Calculated properties

## Si(100)-(2×1) with 0.5 ML OH and 0.5 ML H (one of each on every dimer, OH all on one side of the row), band of the Si-H stretch of SiH bonded to three Si (one mode per cell) at the reacting site after the step O-H* + O-HfCl3* → (O)2HfCl2* + HCl (earlier: HfCl4 binds at O-H and loses Cl as HCl), 1.2 nm² per periodic cell
DFT (PBEsol) results
remark: the product may have lower forms
average length of the stretching bonds: 1.506 angstrom

## monoclinic hafnium oxide (P2_1/c, monoclinic), Sr–vacancy complex (Sr(Hf)–Vac(O)), O site with Hf coordination number 3 and average bond distance 2.08 Å, supercell moment 0 μB for charge 0, 1 μB for charge -1
hybrid DFT (HSE06) results
configuration-coordinate difference ΔQ between the q = 0 and q = -1 equilibrium geometries: 3.55 amu^½ Å
maximum atomic displacement between charge states 0 and -1: 0.34 angstrom

## K on Cu's site in amorphous Cu50Zr50, mean over sites
PBEsol on r²SCAN geometries results
remark: not checked against measurements; a learned potential made the glass
substitution energy relative to bulk K and bulk Cu: 4.19 eV

## bixbyite indium oxide (Ia-3, cubic), C–Mo complex (C(O)–Mo(In)), +3 charge state, on the 6-fold coordinated In site (In–O = 2.18 Å)
DFT (r2SCAN) results
remark: such values missed their lab check, which had only other elements
ΔEB(In 3d) w.r.t. perfect bulk (initial-state approx., 1 atom, 2.7 Å from defect center): 1.25 eV
indium 3d initial-state core-level shift (CLS) in binding energy with respect to the pristine crystal, for the one atom with the lower value among 2 inequivalent types 2.9 Å from the center of the defect: 1.23 eV
initial-state In 3d core-level shift (CLS, binding-energy scale) from pristine bulk for one atom in the shell 2.9 Å from the defect center, higher in value of the shell's 2 site classes: 1.55 eV
ΔEB(In 3d) w.r.t. perfect bulk (initial-state approx., 1 atom, 3.5 Å from defect center): 1.13 eV
ΔEB(In 3d) w.r.t. perfect bulk (initial-state approx., 1 atom, 4.1 Å from defect center): 1.26 eV

## amorphous In-Zn mixed oxide with a molar In-to-Zn ratio of 1:3, O atom (bonded to 1 In and 3 Zn; 2.59 Å from the defect) at an O vacancy with one H 3.9 Å away (charge -1; as H on metal; the missing O was bonded to 1 In and 3 Zn; the metals nearest to the vacant site are Zn at 1.5 Å, Zn at 1.7 Å, Zn at 1.8 Å, Zn at 2.6 Å and Zn at 2.9 Å)
DFT (r2SCAN) results
remark: not checked against measurements; a learned potential made the glass; metals trap two of the electrons, and in HSE06 such forms are almost never as stable as charge +1; without the cell's charged background, about 0.2 eV higher per unit of positive charge; with the core hole its sign may differ
O 1s binding energy shift in the initial-state approximation, relative to the O mean in the pristine film: -0.14 eV
initial-state oxygen 1s core-electron binding energy minus that of the same atom without the defect: -0.21 eV

## 4H-SiC (P63mc), F on C's site next to vanadium (V, which isn't a vacancy) on Si's site, in its lowest form at each charge
hybrid DFT (HSE06) results
remark: its two charges lie on unlike sites or axes; not checked against measurements
CTL (+2/0) referenced to the valence band edge, cell volume changed hydrostatically by -1.5%: 1.533 eV
CTL (+2/0) referenced to the valence band edge, cell volume changed hydrostatically by +1.5%: 1.509 eV
(+2/0) charge transition level above the VBM at -2% biaxial strain in the (001) plane: 1.248 eV
(+2/0) charge transition level above the VBM at +2% biaxial strain in the (001) plane: 1.569 eV
ε(+2/0) − E_VBM for the lowest-energy orientation under [100] uniaxial stress at -1% strain: 1.377 eV
ε(+2/0) − E_VBM for the lowest-energy orientation under [100] uniaxial stress at +1% strain: 1.495 eV

## amorphous In-Zn mixed oxide with a molar In-to-Zn ratio of 2:1, In atom (bonded to 4 O; 3.10 Å from the defect) at interstitial H (charge -1; as H on metal; nearest metals Zn at 1.7 Å, In at 2.0 Å, Zn at 2.5 Å, In at 3.1 Å and In at 3.3 Å)
DFT (r2SCAN) results
remark: not checked against measurements; a learned potential made the glass; usually not the lowest form at this charge; includes a lasting rearrangement of the glass; without the cell's charged background, about 0.2 eV higher per unit of positive charge; with the core hole its sign may differ
In 1s binding energy shift in the initial-state approximation, relative to the In mean in the pristine film: 0.36 eV
initial-state indium 1s core-electron binding energy minus that of the same atom without the defect: 0.02 eV

## aluminum nitride (AlN), Ga–Zn complex (Ga(Al)–Zn(Al)), charge 0, spin 1/2, about Cs symmetry, nucleus: Zn with 4 N at 1.96 to 2.21 Å, part of the defect, 2.21 Å from the atom with the most spin
DD-PBE0 on HSE06 geometries results
CQ(⁶⁷Zn): 54.2 MHz
∫(ρ↑ − ρ↓) dV over the atom's Voronoi cell: 0.049 electrons

## acetylacetone (enol) adsorbed on α-cristobalite SiO2(101) with 4.9 NH2 per nm², coverage 0.61 per nm², intact
r²SCAN+rVV10 results
remark: the surface is metastable, as it has a lower form
shortest H-bond distance r(H···O), surface N-H donor: 2.00 angstrom

## the product complex of the gas-phase protolysis AlCl2F + HF → AlClF2 + HCl, singlet
ωB97X-D3(BJ) results
H–Cl distance (bond formed in the reaction): 1.29 angstrom
H-Cl MBO (bond formed on reaction): 0.93

## HZO (HfZrO4) (Pc, monoclinic), N–Si complex (N(O)–Si(Hf)), polar orthorhombic polymorph, (001) planes occupied alternately by hafnium and zirconium, net charge 0, electron spin 1/2, at the oxygen position averaging 2.11 Å from 2 Hf and 1 Zr, symmetry close to C1
r²SCAN on HSE06 geometries results
remark: this charge is never the stable one
integrated spin density summed over all Hf sites: 0.00 electrons
integrated spin density summed over all N sites: 0.83 electrons
integrated spin density summed over all O sites: 0.19 electrons
integrated spin density summed over all Si sites: -0.01 electrons
integrated spin density summed over all Zr sites: -0.01 electrons

## parallel bilayer of H-WTe2 on GaS in AbbA CaC stacking, stacking sequence read from the bottom up, capital letters denote anions, lattice-matched by strain
DFT-LDA results
remark: not checked against measurements
energy relative to AbbA BcB stacking: -18.9 meV per unit cell
vertical distance between the nearest atomic planes of adjacent layers: 3.142 angstrom
electrostatic potential difference (vacuum above minus vacuum below): 64.6 mV
interlayer shear mode (SM) frequency for rigid layers: 18.5 cm^-1
interlayer breathing mode of rigid layers: 27.3 cm^-1

## dissociation of adsorbed AlHF into adsorbed AlF and H on Pt(111)
harmonic transition-state theory on optB88-vdW//rev-vdW-DF2 results
remark: the same calculation in rev-vdW-DF2 missed its lab check on barriers; the saddle is mainly another motion than the bond's breaking
lg(k_fwd/s⁻¹) at 200 °C: 11.8
lg(k_fwd/s⁻¹) at 300 °C: 12.0
lg(k_fwd/s⁻¹) at 400 °C: 12.1
log10 of the reverse rate coefficient in s⁻¹ per surface site at 300 °C, for unit coverages of the reacting species: 1.0

## planar-constrained hexagonal h-AlN with 8.33% of the cations replaced by Mg and 8.33% by Si, wz (0001) in-plane lattice, ε∥ = -1%, 1 SQS, Al40Mg4Si4N48
HSE06 on r²SCAN+rVV10 geometries results
remark: this method missed its lab check
calculated E_gap (counting any defect levels): 4.6 eV

## extra B atom at an interstitial site near the amorphous Al2O3/amorphous InGaZn4O7 interface, depth of 1.2 Å in amorphous InGaZn4O7 from interface 1, 3 O neighbor(s) in charge state +3, 3 O neighbor(s) in charge state +1
hybrid DFT (HSE06) results
remark: one site in one model; one charge is only metastable; the glass itself may hold the carrier; includes a wider rearrangement of the stack; not converged with the cell's size; its depth differs with its charge; this method missed its lab check
defect level (+3/+1) above EV of a-InGaZn4O7: 3.23 eV
trap depth below the conduction band of amorphous InGaZn4O7, +3/+1 transition: -0.76 eV
defect level (+3/+1) above EV of a-Al2O3: 3.05 eV
trap depth below the conduction band of amorphous Al2O3, +3/+1 transition: 2.39 eV

## Ruddlesden-Popper Sr4Ti3O10 with 1 Sr replaced by K and 1 Ti replaced by Ta per 2 formula units, lowest-energy configuration found, zero stress, SG C2, ideal RP axes a ≤ b, single-domain, 0 K, strain held fixed
r²SCAN+rVV10 with PBEsol's Born charges and ε∞ results
remark: this method missed its lab check
⟨εs⟩: 76.0
static k-value in the a direction: 102
static dielectric constant along b: 103
static dielectric tensor component εcc: 23.1